First-principles data

RPA gives γ-CuI (F-43m) (on the r2SCAN+rVV10 structure) an energy required to separate the solid into free neutral atoms of 2.53 eV/atom. When it is measured, the cohesive energy is 123 kcal/mol.
DFT-r2SCAN predicts that beta-brass (CuZn) (Pm-3m, #221) has an energy required to separate the solid into free neutral atoms of 2.79 eV/atom.
DFT-r2SCAN predicts that orthorhombic iodine has an energy required to separate the solid into free neutral atoms of 1.26 eV/atom. Measurements on it find a cohesive energy of 213.68 kJ/mol for I2 (298 K).
DFT-r2SCAN gives chalcopyrite AgFeSe2 an energy required to separate the solid into free neutral atoms of 3.47 eV/atom.
r2SCAN+rVV10 predicts that zinc cobaltite (Fd-3m, #227) has an energy required to separate the solid into free neutral atoms of 4.84 eV/atom.
r2SCAN+rVV10 gives beta-lead difluoride an energy required to separate the solid into free neutral atoms of 4.20 eV/atom. Measurements on PbF2 (phase not stated) find a cohesive energy of 244.2 kcal/mol.
r2SCAN+rVV10 gives CsBi3Se5 (Pnma, #62) an energy required to separate the solid into free neutral atoms of 3.12 eV/atom.
r2SCAN+rVV10 predicts that Li2In2SiS6 (Cc, #9) has an energy required to separate the solid into free neutral atoms of 3.93 eV/atom.